DFT results

Be$_3$Al$_2$C$_3$ (#156); DFT (r2SCAN); E$_{form}$: -0.20 eV per atom
ordered Cs$_{0.5}$Li$_{0.5}$Cl (#129); PBE0; cell volume per atom: 28.9 A^3/atom
Ta$_2$PtSn$_3$ (#63); DFT (r2SCAN); density ρ: 11.88 g/cm³; energy above the convex hull of competing phases: 194 meV per atom; cohesive energy per atom: 5.32 eV per atom; electronic density of states at the Fermi level N(E$_F$): 0.37 per eV per atom
CrBi3As (P3); r2SCAN+rVV10; cell volume per atom: 28.3 A^3/atom